First-principles data

diamond cubic Si (Fd-3m), Au on Si's site next to Bi on Si's site, net spin 0 μB at charge 0 and 1 μB at charge -1 by DD-r2SCAN (remark: the spin is unsure; such values missed their lab check) -> Franck–Condon relaxation energy in charge state 0 after a vertical transition from charge state -1 0.10 eV, mean number of phonons emitted (Huang–Rhys factor) on relaxing in charge state 0 from the charge -1 geometry 7.3, effective mode energy in charge state 0, one-dimensional 0/-1 configuration coordinate 14 meV, Franck–Condon relaxation energy in charge state -1 after a vertical transition from charge state 0 0.10 eV, mean number of phonons emitted (Huang–Rhys factor) on relaxing in charge state -1 from the charge 0 geometry 7.6, effective mode energy in charge state -1, one-dimensional 0/-1 configuration coordinate 14 meV
ordered Hf₀.₅Zr₀.₅O₂ (#7), Y(Zr)–V(O) complex, on the O site with 1 Hf + 2 Zr neighbours at a mean 2.11 Å, net spin 1 μB at charge +2 and 0 μB at charge +1 by hybrid DFT (HSE06) (remark: from an extrapolated curve; such values missed their lab check) -> Franck–Condon relaxation energy in charge state +2 after a vertical transition from charge state +1 1.04 eV, mean number of phonons emitted (Huang–Rhys factor) on relaxing in charge state +2 from the charge +1 geometry 31
ferroelectric orthorhombic HfO₂, W(Hf) center, net spin 1 μB at charge -5 and 0 μB at charge -6 by DD-r2SCAN (remark: one charge is never the lowest (negative U); the same atoms are lower as another defect; an unsure charge correction; such values missed their lab check) -> Franck–Condon relaxation energy in charge state -5 after a vertical transition from charge state -6 1.18 eV, mean number of phonons emitted (Huang–Rhys factor) on relaxing in charge state -5 from the charge -6 geometry 58, effective mode energy in charge state -5, one-dimensional -5/-6 configuration coordinate 16 meV, Franck–Condon relaxation energy in charge state -6 after a vertical transition from charge state -5 1.18 eV, mean number of phonons emitted (Huang–Rhys factor) on relaxing in charge state -6 from the charge -5 geometry 42, effective mode energy in charge state -6, one-dimensional -5/-6 configuration coordinate 23 meV
α-Al₂O₃ (#167), N(O)–V(O) complex, net spin 0 μB at charge +3 and 1 μB at charge +2, in a metastable form at charge +3 by DD-r2SCAN (remark: a lower electronic state was found; such values missed their lab check) -> Franck–Condon relaxation energy in charge state +3 after a vertical transition from charge state +2 2.39 eV, Franck–Condon relaxation energy in charge state +2 after a vertical transition from charge state +3 4.87 eV
wurtzite ZnO, Cr(Zn) center, net spin 2 μB at charge +2 and 3 μB at charge +1 by hybrid DFT (HSE06) (remark: from an extrapolated curve; such values missed their lab check) -> Franck–Condon relaxation energy in charge state +1 after a vertical transition from charge state +2 1.30 eV, mean number of phonons emitted (Huang–Rhys factor) on relaxing in charge state +1 from the charge +2 geometry 29
4H-SiC (#186), Si(C)–Oᵢ complex, on the quasi-cubic site of C, net spin 0 μB at charge +2 and 1 μB at charge +1, in a metastable form at charge +2 by HISS (remark: one charge is never the lowest (negative U); such values missed their lab check) -> Franck–Condon relaxation energy in charge state +2 after a vertical transition from charge state +1 1.50 eV, mean number of phonons emitted (Huang–Rhys factor) on relaxing in charge state +2 from the charge +1 geometry 34, effective mode energy in charge state +2, one-dimensional +2/+1 configuration coordinate 43 meV, Franck–Condon relaxation energy in charge state +1 after a vertical transition from charge state +2 1.23 eV, mean number of phonons emitted (Huang–Rhys factor) on relaxing in charge state +1 from the charge +2 geometry 29, effective mode energy in charge state +1, one-dimensional +2/+1 configuration coordinate 41 meV